Computed values

When the gas-phase reaction TiI4 → TiI3 + I is calculated with PBE0-D3(BJ) (remark: not checked against measurements), the ΔH_298K of reaction is 229.2 kJ mol⁻¹ and the ΔrS at 298 K, 1 bar is 152 J/(mol K). When the gas-phase ion-pair formation e⁻ + AlMe2Cl → AlMe2⁺ + Cl⁻ + e⁻ is calculated with PBE0-D3(BJ)//ωB97X-D3(BJ) (remark: not checked against measurements), the 0 K thermochemical threshold energy is 7.83 eV. When SiH3Cl adsorbed on Si-terminated ZrSi2(021) (axes c < a < b) is calculated with r2SCAN+rVV10//rev-vdW-DF2 (remark: the same calculation in rev-vdW-DF2 missed its lab check on binding energies), the adsorption Gibbs free energy ΔG_ads(T, p) at T = 200 °C and p = 10 Pa, harmonic approximation is 0.66 eV, the adsorption Gibbs free energy ΔG_ads(T, p) at T = 300 °C and p = 10 Pa, harmonic approximation is 0.89 eV and the adsorption Gibbs free energy ΔG_ads(T, p) at T = 400 °C and p = 10 Pa, harmonic approximation is 1.11 eV. When a Ca-on-Mg substitution (CaMg) in rock-salt MgO (uncharged defects, concentration 1×10^20 cm^-3) is calculated with PBEsol (partly with r2SCAN force constants) + T-matrix and Boltzmann transport (remark: the same calculation in r2SCAN missed its lab check), the lattice contribution to thermal conductivity at 300 K including boundary scattering with Lb = 20 nm is 18.1 W m-1 K-1, the lattice contribution to thermal conductivity at 300 K including boundary scattering with Lb = 100 nm is 29.3 W m-1 K-1 and the lattice contribution to thermal conductivity at 300 K including boundary scattering with Lb = 1000 nm is 39.6 W m-1 K-1. When the reaction MoO2Cl2 → MoO2Cl* + Cl* at a full inhibitor layer of pyridine (bound by pyridine → C5H4N* + ½ H2; 4.7 per nm²) on bare W(110) (1.48 nm² cell, gas at 10 Pa) is calculated with transition-state theory on rev-vdW-DF2//r2SCAN+rVV10 (remark: not checked against measurements; from a constrained structure, not a true saddle; other bonds change too; the adsorbed precursor is ionized, so this holds only at about one per cell; the inhibitors move aside, over an unknown barrier; the top may be a constrained point on the way into the layer; with estimated vibrations), the base-10 logarithm of the per-site net rate in s⁻¹ at 250 °C, assuming no competing reactions is -5.1, the base-10 logarithm of the per-site net rate in s⁻¹ at 400 °C, assuming no competing reactions is -4.1 and the base-10 logarithm of the per-site net rate in s⁻¹ at 550 °C, assuming no competing reactions is -4.3. When half-Heusler SnAuMg is calculated with r2SCAN with spin–orbit coupling (remark: not checked against measurements), the λ is 0.321, the transport lambda from the Eliashberg transport spectral function, 2∫α²_trF(ω)/ω dω is 0.302 and the ω_log is 12.3 meV. When L12 Zn3Nb is calculated with DFT-r2SCAN (remark: not checked against measurements), the squared Drude plasma energy is 21.2 eV². We ran RPBE//rev-vdW-DF2 on CH3NH* on Co(0001) (remark: the same calculation in rev-vdW-DF2 missed its lab check) and found that its E_f [CH4(g)/NH3(g)/H2(g) reference] is 1.35 eV. When the gas-phase dissociation InH(NEt2)⁻ → InH⁻ + NEt2 is calculated with ωB97M-V//ωB97X-D3(BJ) (remark: not checked against measurements), the dissociation energy at 0 K is 2.44 eV. When a Mg-on-Si substitution (MgSi) in β-SiC is calculated with DFT-HSE06, the nearest-neighbor Mg-C distance (charge state +1) is 2.13 angstrom, the off-center distance of the Mg dopant, charge state +1 is 0.00 angstrom, the nearest-neighbor Mg-C distance (charge state 0) is 2.04 angstrom, the off-center distance of the Mg dopant, charge state 0 is 0.02 angstrom, the nearest-neighbor Mg-C distance (charge state -1) is 2.06 angstrom and the off-center distance of the Mg dopant, charge state -1 is 0.03 angstrom. We ran r2SCAN+rVV10//rev-vdW-DF2 on the bond-breaking step that turns adsorbed N(CH3)2 into adsorbed CH3NCH2 plus hydrogen adatom on Ni/Si-terminated NiSi(111) (remark: not checked against measurements) and found that its reaction energy relative to isolated adsorbed species, without coadsorbate interactions is -0.76 eV. We ran LAK on L12 AuCu3 (remark: not checked against measurements) and found that its AFS (sum of spin-up and spin-down) is 34.2 Å⁻², its ⟨vF⟩ is 11.1 ×10⁵ m/s and its electronic density of states at the Fermi energy, N(EF) is 0.265 states/(eV atom). When Tc at the Hf position in monoclinic hafnium dioxide (P2₁/c) (total spin moment of 1 μB in the -2 charge state and 0 μB in the -3 charge state) is calculated with HSE06 + one-dimensional multiphonon theory (remark: one charge is never the lowest (negative U); a lower electronic state was found; the carrier changes its orbital on the way; one vibration describes it poorly; such values missed their lab check badly, and real capture can be far faster), the electron capture cross-section σn at 300 K via direct multiphonon emission, defect charge q = -2 before capture is 1.2e-22 cm², the electron capture cross-section σn at 450 K via direct multiphonon emission, defect charge q = -2 before capture is 1.2e-20 cm², the electron capture coefficient Cn at 300 K by direct multiphonon capture, initial charge state -2 is 1.1e-15 cm³/s and the thermal activation energy of σn near 300 K, electron capture at q = -2 is 0.34 eV. We ran harmonic transition-state theory on optB88-vdW//rev-vdW-DF2 on splitting of Ti(NH3)F3* into TiF3* + NH3* on the mixed nitrogen/titanium-terminated TiN(100) surface (remark: the same calculation in rev-vdW-DF2 missed its lab check on barriers) and found that its log10 of the rate constant of the forward reaction in s⁻¹ at 200 °C is 4.7, its log10 of the rate constant of the forward reaction in s⁻¹ at 300 °C is 6.3, its log10 of the rate constant of the forward reaction in s⁻¹ at 400 °C is 7.4 and its log10 kb (s⁻¹ per site, unit coverages) at 300 °C is 9.1. We ran RPBE on r2SCAN geometries on Nb on Ru's site in amorphous Ru50Ta50 (mean over sites) (remark: not checked against measurements; a learned potential made the glass; only 2 sites gave a value) and found that its E_sub with μ_Nb and μ_Ru set to the bulk elements is 0.53 eV. We ran DFT-r2SCAN on an O atom (bonded to 1 In and 2 Zn; 2.72 Å from the defect) at an O vacancy holding one H (charge +1; as H on metal; the missing O was bonded to 3 In; nearest metals In at 2.2 Å, In at 2.2 Å, In at 3.0 Å, Zn at 3.2 Å and In at 3.7 Å) in underdense amorphous InGaZnO4 of density 4.75 g/cm³ (remark: not checked against measurements; a learned potential made the glass; without the cell's charged background, about 0.2 eV higher per unit of positive charge; with the core hole its sign may differ) and found that its initial-state oxygen 1s core-electron binding energy minus its mean value in the film without defects is -0.07 eV and its initial-state O 1s core-level shift (CLS) from the same atom's binding energy in the pristine structure is 0.17 eV. We ran HSE06 on r2SCAN geometries on a Zn atom (bonded to 4 O at 1.88 to 2.07 Å) in non-crystalline In–Ga–Zn oxide with [In]:[Ga]:[Zn] = 3:1:1 (quenched, defect-free, sample ID 2) (remark: such values missed their lab check; a learned potential made the glass) and found that its zinc-67 quadrupolar coupling C_Q is 23.6 MHz. When charge-compensated Sr-doped tetragonal Hf0.5Zr0.5O2 (P42/nmc) with Sr on 3.12% of cation sites and vacancies on 1.56% of O sites (epitaxially strained to the (001) plane of the polar phase at -1% biaxial strain, in its own lowest-energy orientation, single Zr16Hf15SrO63 SQS) is calculated with DFT (LDA) (remark: the same calculation in r2SCAN+rVV10 missed its lab check; linear only in small fields), the ⟨ε^S⟩, static relative permittivity is 44.5, the out-of-plane static permittivity at fixed strain, fourfold axis in plane is 58.1, the smallest eigenvalue of the static εr tensor at zero strain change is 21.5, the median principal value of the static relative permittivity tensor, constant strain is 51.6 and the largest eigenvalue of the static dielectric tensor at fixed strain is 60.5. When a shorted thin-film capacitor of wurtzite-structured AlN(0001) with Ti-terminated TiN(111) as top and bottom electrodes (monodomain film of 12 cation layers, rocksalt TiN electrodes strained to the film lattice, sharp interfaces, layer index increasing along P) is calculated with r2SCAN+rVV10 (remark: not checked against measurements), the DOS at the Fermi level in cation layer 1 is 0.027 per eV per cation, the DOS at the Fermi level in cation layer 2 is 0.0016 per eV per cation, the DOS at the Fermi level in cation layer 3 is 0.00022 per eV per cation, the DOS at the Fermi level in cation layer 4 is 2e-05 per eV per cation, the DOS at the Fermi level in cation layer 5 is 1.5e-06 per eV per cation and the DOS at the Fermi level in cation layer 6 is 3e-07 per eV per cation. We ran r2SCAN+rVV10 on the band of the bend of GeH bonded to three Ge (mixed with the wag of AsH2 bonded to Ge; 5 modes per cell) at the reacting site after the step AsH3(g) → AsH2* + H* (at two bonded surface atoms (bare Ge and bare Ge)) on otherwise H-covered Ge(110) (1.4 nm² cell) (remark: the product may have lower forms) and found that its harmonic wavenumber of the lowest mode in the band is 562 cm-1 and its max. harmonic freq. in the band is 576 cm-1. When gaseous TaOF3 (name: trifluorooxotantalum) is calculated with CCSD(T)//ωB97X-D3(BJ) (remark: not checked against measurements), the IP_vert is 12.99 eV, the adiabatic ionization energy is 12.06 eV, the EA (adiabatic) is 0.94 eV and the vertical photodetachment energy of the anion is 2.23 eV. We ran r2SCAN ΔSCF on HSE06 geometries on a Hf atom (bonded to 7 O at 2.03 to 2.28 Å; 6.4 Å into the orthorhombic HfO2 from the interface) in a stack of amorphous Al2O3 with an orthorhombic HfO2(100) overlayer (remark: atoms' shifts narrowly missed their lab check; one small model of the interface; the frozen core made Hf's shifts 21% too large in test molecules) and found that its Hf 4f binding energy minus its mean value inside the orthorhombic HfO2 is 0.04 eV. We ran RPBE//rev-vdW-DF2 on SiH3I adsorbed on Si-terminated PtSi(011) (axes b < a < c) (remark: the same calculation in rev-vdW-DF2 missed its lab check) and found that its surface binding energy of the adsorbate, Eb (negative if bound) is 0.19 eV and its E_f [SiH4(g)/HI(g)/H2(g) reference] is -0.43 eV. We ran ωB97M-V/SMD//B3LYP-D4 on the aqueous cleavage of the Ta-N bond of TaO(OH)2-NHTaO(OH)2 (a cluster model of the oxidised surface of a nitride of Ta) by acid hydrolysis with H3O⁺ (3 further explicit waters, etchant at 1 mol/L, hydrolysis) (remark: this method missed its lab check; the change with temperature is unreliable; the metal has fewer neighbors than in many solids, so may react far more easily than its film; the metal may hold too few waters; ωB97M-V's barriers on metals are below measured ones; forms with a further bridge, which can be much lower, were left out) and found that its free energy of activation ΔG_act (80 °C, max. rise from reactants or any prior minimum) is 42.0 kJ mol⁻¹, its log10(k_Eyring/s⁻¹) per bond at 80 °C with 1 mol/L etchant is 6.7, its free energy of activation ΔG_act (160 °C, max. rise from reactants or any prior minimum) is 42.1 kJ mol⁻¹ and its log10(k_Eyring/s⁻¹) per bond at 160 °C with 1 mol/L etchant is 7.9. We ran RPBE on near-interface regular Al–O bond, a-Al2O3 on a-In3GaZn2O8 (0.0 Å into the amorphous Al2O3 from interface 1, total charge 0, reaction: among the atoms of Al-O + HF, a step that breaks Zn-O, Zn-O, O-H, O-Al and Al-O and forms Ga-O, Zn-O, Zn-O, Zn-O, O-H and Al-O) (remark: one path at one site in one model; a more direct path may be much lower; may include a change elsewhere in the stack; not checked against measurements) and found that its transition-state energy, ETS, with the bare neutral site and HF in the gas phase as the energy zero is 1.03 eV. We ran ωB97M-V//ωB97X-D3(BJ) on the gas-phase dissociation AlMe(OH2)⁺ → AlMe + H2O⁺ (remark: not checked against measurements) and found that its dissociation energy at 0 K is 6.18 eV. We ran r2SCAN+rVV10 on the reaction O-Ru(EtCp)* + H2O → O-Ru(OH)* + EtCpH (co-reactant's ligand exchange; following O-H* + Ru(EtCp)(dmpd) → O-Ru(EtCp)* + Hdmpd; the grafted Ru is bonded to one O and one OH of the surface; dmpd = 2,4-dimethylpentadienyl) on α-cristobalite SiO2(101) with 4.9 single silanols per nm² (1.63 nm² cell) (remark: this method missed its lab check on barriers; a lower path may exist; a spin crossing wasn't calculated) and found that its barrier height referenced to the adsorbed state is 1.07 eV, its relative energy of the transition state (zero = separated reactants) is 0.12 eV, its ΔE‡_rev (referenced to an intermediate) is 0.33 eV and its overall kinetic barrier for reaction and desorption (largest cumulative climb between any state and a later one) is 3.82 eV. We ran r2SCAN ΔSCF on r2SCAN+rVV10 geometries on a Sn atom (bonded to 4 N, and to O and Ir of the surface) of intact adsorbed Sn(NMe2)4 on Ir(111) surface with a 1/4 ML (2×2) oxygen overlayer in fcc hollow sites (coverage = 0.98/nm2) (remark: its lab check passed, but had no case like this; partly dissociated, with a bond stretched by over 18%; its calibration, in a metal, may not carry over) and found that its Fermi-referenced Sn 3d5/2 XPS binding energy calibrated to a single measured peak is 485.33 eV. We ran BEEF-vdW on rescaled rev-vdW-DF2 geometries on In substituting for one Si atom at a depth of 0.5 Å in Si-terminated tetragonal MoSi2(112) (remark: the same calculation in rev-vdW-DF2 missed its lab check on pure metals) and found that its ΔE for host + InH3(g) → host with In in place of one Si + 3/2 H2(g) + Si(s) is -1.72 eV and its E_seg (vs. equivalent site 4.4 Å deep, negative when this site is preferred) is -2.10 eV. When gaseous BiF2⁻ (triplet, anion of: bismuth difluoride) is calculated with ωB97X-D3(BJ) (remark: a ground state's spin is unsure), the harmonic wavenumber of normal mode 1 of 4 in order of increasing frequency is 68 cm-1, the harmonic wavenumber of normal mode 2 of 4 in order of increasing frequency is 70 cm-1, the harmonic wavenumber of normal mode 3 of 4 in order of increasing frequency is 329 cm-1 and the harmonic wavenumber of normal mode 4 of 4 in order of increasing frequency is 390 cm-1. When Cl on As's site in zinc-blende GaAs (F-43m) (charge +1, spin 1/2, about C3v symmetry) is calculated with PBEsol on HSE06 geometries (remark: this charge is never the stable one), the N↑ − N↓ summed over all As atoms is 0.33 electrons, the N↑ − N↓ summed over all Cl atoms is 0.07 electrons and the N↑ − N↓ summed over all Ga atoms is 0.60 electrons. We ran ωB97M-V//ωB97X-D3(BJ) on gaseous InMe(CF3) (name: methyl(trifluoromethyl)indium) (remark: not checked against measurements) and found that its IP_vert is 7.87 eV, its adiabatic ionization energy is 6.78 eV, its electron affinity (vertical) is 1.55 eV, its EA (adiabatic) is 2.09 eV and its vertical photodetachment energy of the anion is 2.41 eV.